Computed values

At the DFT-HSE06 level, V_O defect in the interface region of a-HfO2 on a-InGa3Zn2O8 (d = 5.0 Å from interface 2 into a-InGa3Zn2O8, first shell 2 Ga / 1 In) (remark: one site in one model; a metastable level; the glass itself may hold the carrier; includes a wider rearrangement of the stack; this method missed its lab check) shows a (+1/0) charge transition level above the a-InGa3Zn2O8 VBM of 1.96 eV, a conduction band minimum of amorphous InGa3Zn2O8 minus the (+1/0) charge transition level of 0.90 eV, a (+1/0) charge transition level above the a-HfO2 VBM of 1.75 eV and a conduction band minimum of amorphous HfO2 minus the (+1/0) charge transition level of 3.81 eV.
At the HISS level, a Ga vacancy decorated with 2 H near the a-Al2O3/a-InGa3Zn2O8 heterointerface (a-InGa3Zn2O8 side of interface 1, d = 2.2 Å) (remark: one site in one model; a metastable level in HSE06; includes a wider rearrangement of the stack; the same calculation in HSE06 missed its lab check) shows a (+1/0) charge transition level above the a-InGa3Zn2O8 VBM of 2.76 eV.